Simulation summary

According to r²SCAN+rVV10, orthorhombic LaZnInTe₃ (No. 63) has an electron mass (along a) of 0.28 m_e, an electron mass (along b) of 1.6 m_e and an electron mass (along c) of 2.7 m_e.
According to r2SCAN meta-GGA, BaVO3(IO3) (P1) has an electron mass (at 5° from the normal to the ac plane) of 1.3 m_e, an electron mass (at 15° from a) of 3.8 m_e and an electron mass (at 15° from the normal to the ab plane) of 36 m_e.
At the r²SCAN+U level, alpha-FeSO4 (Cmcm) shows an electron mass (along c) of 6.8 m_e and an electron mass (along a) of 14 m_e.
At the r²SCAN+U+rVV10 level, monoclinic Na₂Cr₃Cl₈ (No. 12) shows an electron mass (along a) of 12 m_e and an electron mass (along b) of 13 m_e.